DFT results

According to r²SCAN with hybrid band edges, the GaN–a-Er0.6Ga0.4O1.5 interface (remark: a learned potential made the glass; 4f levels left out) has a hole barrier of 1.208 eV.

According to r²SCAN+rVV10, a trigonal Sc2C(0001)/trigonal GeO2(10-10) stack (remark: this method failed a lab check: work of separation) has a work of separation of 4.19 J/m².

According to DFT-r2SCAN, crystalline Ti3WN4 on amorphous HfO2 (remark: a learned potential made the glass; this method failed its lab check) has an effective work function of 3.752 eV.

According to DFT-r2SCAN, the interface of InAs on GaSb(001) has a valence band offset (InAs less GaSb) of -0.40 eV and a conduction band offset (InAs less GaSb) of -0.78 eV.

At the r²SCAN+rVV10 level, P-6m2 ZrTe(10-11) on Pnma LaYO3(110) (remark: this method failed a lab check: work of separation) shows a work of separation of 1.80 J/m².

According to HSE06 with spin–orbit coupling, GaAs/In0.1875Ga0.8125As on GaAs(001) has an electron barrier from the first layer into the second of -0.192 eV, a hole barrier from the first layer into the second of -0.078 eV, a theoretical first layer's gap of 1.304 eV and a theoretical second layer's gap of 1.035 eV.

According to r²SCAN with hybrid band edges, amorphous Zr0.8Nb0.2O2.1 on 4H-SiC (remark: a learned potential made the glass; this method failed a lab check: barrier for electrons) has an electron barrier of 0.04 eV.

According to r²SCAN+rVV10, the 2D heterostructure SnSe2/CdPSe3 has a binding energy of 12.35 meV/Å², a spacing of 3.545 Å and an interface dipole of 0.04 eV.

At the r²SCAN+rVV10 level, Rh(001) on In2O3(0001) (corundum structure) shows a spacing of 1.96 Å.

According to HSE06 with spin–orbit coupling, the junction between AlAsP (P fraction 0.1875) and GaAs grown on GaAs(001) has an electron barrier from the first layer into the second of -0.003 eV, a hole barrier from the first layer into the second of -0.652 eV, a theoretical first layer's gap of 1.959 eV and a theoretical second layer's gap of 1.304 eV.

At the r²SCAN+rVV10 level, Ag(111) deposited on Ca-ended CaSnO3(010) (orthorhombic perovskite type) shows a spacing of 2.61 Å.

According to DFT-r2SCAN, SiO2(amorphous)/HfO2(largely crystalline) with a layer of 50% Lu–50% Yb mixed oxide (remark: a learned potential made the glass) has a threshold shift of -0.288 V, an added thickness of 2.426 Å and an energy per cation from its crystalline oxide of 0.144 eV.

At the DFT-r2SCAN level, a-SiO2 covered by FeRe (remark: a learned potential made the glass) shows an effective work function of 4.083 eV, a work function of the parted electrode of 4.277 eV and a unrelaxed work of separation of 1.213 J/m².

According to r²SCAN+rVV10 with HSE06 band edges, tetragonal AlInAs2(001) [zincblende (100)] covered by CsCl-type PrCd(100) (remark: this method failed a lab check: a barrier's change between two metals on one substrate; 4f levels left out) has an electron barrier of 0.31 eV and a hole barrier of 1.08 eV.

At the DFT-r2SCAN level, ScP on top of GaN(0001) shows an interface energy of 1.23 J/m².

According to r²SCAN with HSE06 band edges, a-Al2O3 covered by crystalline Ti3HfN4 (remark: a learned potential made the glass; doubtful) has a hole barrier of 5.096 eV.

At the r²SCAN+rVV10 with HSE06 band edges level, PbFI on WSe2 shows an electron barrier from the lower sheet into the upper of -0.666 eV.

According to DFT-r2SCAN, Ti3Au on top of Ge(110) has an interface energy of -0.02 J/m².

According to r²SCAN+rVV10, Ta(110) on TiSi2(111) (C49 structure) (remark: this method failed its lab check) has a work of separation of 4.10 J/m², a work of adhesion (at most twice the metal's surface energy) of 4.10 J/m² and a contact angle of 64 degrees.

According to DFT-r2SCAN, ErPt3 on top of SiGe(001) has an interface energy of -0.08 J/m².

According to r²SCAN+rVV10, Pd(001) on SnO(001) (litharge structure) has a spacing of 2.03 Å.

At the r²SCAN+rVV10 level, a cubic HfW2(111)/cubic SrPd2(111) stack shows a work of separation of 3.79 J/m², a shortest distance across of 2.72 Å and a contact potential of 0.26 eV.

According to r²SCAN with HSE06 band edges, Pd2Ga on top of InGaP2(110) (remark: this method failed its lab check) has an electron barrier of 0.86 eV and a hole barrier of 0.88 eV.

According to r²SCAN+rVV10, the Os(0001)–monolayer MoSe2 interface has a unrelaxed work of separation of 1.366 J/m², a spacing of 2.463 Å, a work function of the contact of 5.456 eV and a change of vacuum level on adding the sheet of -0.858 eV.

According to r²SCAN+rVV10, a cubic ZrN(100)/cubic Sc3InN(100) stack has a work of separation of 3.68 J/m², a shortest distance across of 2.25 Å and a contact potential of -1.31 eV.

According to r²SCAN+rVV10 with dielectric-dependent hybrid r²SCAN band edges, tetragonal AgInS2(110) on a tetragonal MgSiAs2(110) substrate (remark: not checked against measurements) has a valence offset (film less substrate) of -0.58 eV and a conduction offset (film less substrate) of -0.80 eV.

According to r²SCAN+rVV10, a tetragonal SrNb4O6(001)/fcc Pt(100) stack has a work of separation of 2.38 J/m², a shortest distance across of 2.54 Å and a contact potential of -2.78 eV.

According to DFT-HSE06, interfacial Mg occupying the Ga site in the TiN(111)/GaN(10-10) junction (at a coverage of 3.03 × 10¹⁴ atoms cm⁻²) (remark: a lone dopant may differ; an idealized interface; the same calculation in r2SCAN failed its lab check on Si and Ge) has an electron barrier of 1.83 eV and a hole barrier of 1.37 eV.

According to r²SCAN+rVV10 with HSE06 band edges, PbFCl-type NdOCl(001) on a tetragonal BiOF(001) substrate (remark: 4f levels left out) has a valence offset (film less substrate) of 0.81 eV.

According to r²SCAN+rVV10, P6/mmm YSi2(10-10) on I4mm BaSrTi2O6(110) [perovskite (100)] (remark: this method failed a lab check: work of separation) has a work of separation of 1.56 J/m².

At the r²SCAN+rVV10 level, a cubic TaIr3(100)/tetragonal TmOI(001) stack (remark: this method failed a lab check: work of separation) shows a work of separation of 0.75 J/m².

At the r²SCAN+rVV10 level, a fcc Co(110)/orthorhombic LaYO3(001) stack (remark: this method failed a lab check: work of separation) shows a work of separation of 2.25 J/m².